compound  system  method  remark  BE(Hf 4f7/2) relative to E_vac of the surface prior to adsorption (single-line experimental calibration) [eV]
clean m-HfO2(001)  surface Hf atom (bonded to 4 O, and to 2 O of the adsorbate; 0.9 Å below the adsorbate-free surface's top heavy atom) beside intact adsorbed RuO4, coverage 0.95 per nm²  HSE06 ΔSCF on r2SCAN+rVV10 geometries  its lab check passed, but had no case like this; the surface is metastable, as it has a lower form; its calibration, in a metal, may not carry over; a bond of the surface opens; less sure for a transition metal in a compound  22.05